Compound; Space group; Functional; Result
silicon monophosphide; C2/m, No. 12; r2SCAN+rVV10; "mean Bader charge (Si) 1.49 e; mean Bader charge (P) -1.49 e"
Eu4 F10 K1; I4/m, No. 87; r²SCAN; "mean Bader charge (K) 0.89 e; mean Bader charge (Eu) 1.87 e; mean Bader charge (F) -0.84 e"
potassium niobium oxide; Pm-3m, No. 221; r²SCAN; "mean Bader charge (K) 0.84 e; mean Bader charge (Nb) 2.89 e; mean Bader charge (O) -1.24 e"
C2H18MnN2O12S2; P-1, No. 2; r2SCAN+U+rVV10; "mean Bader charge (N) -1.17 e; mean Bader charge (H) 0.47 e; mean Bader charge (Mn) 1.64 e; mean Bader charge (C) 0.31 e; mean Bader charge (S) 4.07 e; mean Bader charge (O) -1.38 e"
Ga1 Ni8 Sc3; R3m, No. 160; r²SCAN; "mean Bader charge (Sc) 1.53 e; mean Bader charge (Ni) -0.58 e; mean Bader charge (Ga) 0.05 e"
Hf1 O5 Y2; P21/c, No. 14; r²SCAN; "mean Bader charge (Y) 2.24 e; mean Bader charge (Hf) 2.62 e; mean Bader charge (O) -1.42 e"
Ca1 F6 Hg1 Na2; R3, No. 146; r²SCAN; "mean Bader charge (Na) 0.90 e; mean Bader charge (Ca) 1.67 e; mean Bader charge (Hg) 1.32 e; mean Bader charge (F) -0.80 e"
Ag1 Al2; P-3m1, No. 164; r²SCAN; "mean Bader charge (Ag) -0.84 e; mean Bader charge (Al) 0.42 e"
Cs1 O1 P1 S2; Immm, No. 71; r2SCAN+rVV10; "mean Bader charge (Cs) 0.85 e; mean Bader charge (P) 2.79 e; mean Bader charge (O) -1.55 e; mean Bader charge (S) -1.05 e"
Ca3 Hf1 N8 Ta3; R-3m, No. 166; r²SCAN; "mean Bader charge (Ca) 1.43 e; mean Bader charge (Hf) 2.32 e; mean Bader charge (Ta) 2.51 e; mean Bader charge (N) -1.77 e"
Nb5Mo; Cmmm; r²SCAN; "mean Bader charge (Nb) 0.14 e; mean Bader charge (Mo) -0.69 e"
G-phase Ta6Fe16Si7; Fm-3m, No. 225; r²SCAN; "mean Bader charge (Ta) 1.03 e; mean Bader charge (Fe) -0.22 e; mean Bader charge (Si) -0.37 e"
Te3 Zr2; R-3, No. 148; r2SCAN+rVV10; "mean Bader charge (Zr) 1.56 e; mean Bader charge (Te) -1.04 e"
Fe4Ni3Si; Immm; r²SCAN; "mean Bader charge (Fe) 0.23 e; mean Bader charge (Ni) -0.36 e; mean Bader charge (Si) 0.16 e"
Ag1 Mg4 Sc5; P4/mmm, No. 123; r²SCAN; "mean Bader charge (Sc) 1.05 e; mean Bader charge (Mg) -0.78 e; mean Bader charge (Ag) -2.10 e"
In1 Mn3 Ni12; P4/mmm, No. 123; r²SCAN; "mean Bader charge (Mn) 0.68 e; mean Bader charge (Ni) -0.21 e; mean Bader charge (In) 0.53 e"